First-principles data

Calculations on Al3NiCoRu in P4mm with rMS-RPBEl yield a volume of 12.3 Å^3/atom.
Calculations on GaAl3P2Bi2 in R3m with SevenNet-0 (machine-learned potential) yield a volume of 26.4 Å^3/atom.